Calculated properties

Formula  Space group  System  Theory  Remark  Solution energy relative to the elemental solute [eV]
BaAu3Ge  #129  dilute B_{Ge} center  DFT (r2SCAN)  with a chemical potential of -0.31 eV for the replaced atom  1.09
Nb3VS6  #182  dilute Sc impurity  DFT (r2SCAN)  it replaces V; with a chemical potential of -2.85 eV for the replaced atom  -4.58
La10Si8O3  #191  dilute Rh impurity  DFT (r2SCAN)  it replaces Si; with a chemical potential of -1.13 eV for the replaced atom  -1.24
Fe4Pt  I4/m  dilute S solute  DFT (r2SCAN)  it replaces Fe; with a chemical potential of -0.06 eV for the replaced atom  0.81
epsilon-Fe5Al8  -  dilute P impurity  DFT (r2SCAN)  it replaces Al; with a chemical potential of -0.25 eV for the replaced atom  0.08
HfB12 (hafnium dodecaboride)  #225  dilute Cr impurity  DFT (r2SCAN)  it replaces Hf; with a chemical potential of -3.21 eV for the replaced atom  0.03
delta-dinickel silicide  -  dilute Ta impurity  DFT (r2SCAN)  it replaces Si; with a chemical potential of -1.27 eV for the replaced atom  0.35
CaF2-type nickel disilicide  -  dilute Mg impurity  DFT (r2SCAN)  it replaces Si; with a chemical potential of -0.1 eV for the replaced atom  -0.64
Mg2CoRh5B2  #127  dilute Si impurity  DFT (r2SCAN)  it replaces Co; with a chemical potential of -0.5 eV for the replaced atom  -3.07
WC-type MoN  P-6m2  dilute Ru solute  DFT (r2SCAN)  it replaces Mo; with a chemical potential of 0.0 eV for the replaced atom  1.57
FeAl3Si2  #60  dilute Ga impurity  DFT (r2SCAN)  it replaces Si; with a chemical potential of 0.0 eV for the replaced atom  0.16
TiSb2 (titanium diantimonide)  #140  dilute Mn impurity  DFT (r2SCAN)  it replaces Ti; with a chemical potential of -1.25 eV for the replaced atom  0.27